DFT results

r2SCAN gives antipolar orthorhombic (Pbca) HfO2 with Al on 12.5% of the cation sites and compensating vacancies on 3.12% of the O sites, with the dopants filling adjacent cation planes in turn, normal to the polar phase's b axis (no external stress, supercell composition Hf28Al4O62) (remark: not checked against measurements) a shortest axis of the pseudocubic unit cell of 4.951 angstrom, an intermediate-length cell edge in the pseudocubic setting of 5.032 angstrom and a longest pseudocubic axis of 5.197 angstrom.

r2SCAN+rVV10 gives the band of the Ge-Cl stretch of Cl bonded to Ge (one mode per cell) at the reacting site before the step GeH4(g) + Cl* → GeH3* + HCl(g) (at a surface Ge atom next to Si) on Cl-terminated Si(001)-(2×1) (in-plane cell area of 2.4 nm²) a band position (harmonic approximation) of 399 cm-1.